DFT results

We ran DFT-LDA on the (100) facet of tetragonal ordered Ge0.25Si0.75 (P-4m2, No. 115) (H-terminated 5.8 Å slab) and found that its E_vac − E_VBM is 4.68 eV.
When the (11-20) facet of rhombohedral SrPdF6 (R-3m, No. 166) (film 3.6 angstroms in thickness) is calculated with r2SCAN meta-GGA, the E_vac − E_VBM is 8.61 eV.
When a nanosheet of trigonal InSiTe3 (P-31m, No. 162) (3-layer slab) is calculated with PBEsol+D3, the E_vac − E_VBM is 5.13 eV.
When the (110) surface of Li2SiO3 (Cmc21) (4.7 Å film) is calculated with PBE0@PBE, the E_vac − E_VBM is 7.31 eV.